Computed values

formula, symmetry, method, Ta-site Vzz [×10²¹ V/m²], Ta quadrupolar asymmetry parameter ηQ, Ta quadrupolar coupling magnitude [MHz], position of the highest-frequency peak in the tantalum NQR spectrum [MHz], Co-site Vzz [×10²¹ V/m²], Co quadrupolar asymmetry parameter ηQ
Co1 Ga5 Ta1, "P4/mmm, tetragonal", DFT (r2SCAN), -12.0, 0.00, 918, 197, 1.15, 0.00